According to GGA-PBEsol, TlBiS₂ (thallium bismuth sulfide) [R3̄m] has a frequency of the lowest Γ-point optical mode (negative values denote imaginary frequencies) of 42.85 cm^-1. At the GGA-PBEsol level, β-germanium nitride [P6₃/m] shows a static dielectric constant ε0 of 10. When Ge3N4 (phase not stated) is measured, the static permittivity is 6.5 (film).